{"formula": "Ge2Bi2STe4", "sg": "Cm, #8", "xc": "r2SCAN", "remark": "doubtful: the result may have an error that comes from the set-up or the analysis", "average Bi-site bond length (first coordination sphere) [Å]": 3.101}
{"formula": "Bi4OSe4Te", "sg": "Cm, #8", "xc": "PBE+D3(BJ)", "average Bi-site bond length (first coordination sphere) [Å]": 2.832}
{"formula": "GeBi2Se2Te2", "sg": "Imm2, #44", "xc": "PBEsol", "remark": "doubtful: the result may have an error that comes from the set-up or the analysis", "average Bi-site bond length (first coordination sphere) [Å]": 2.962}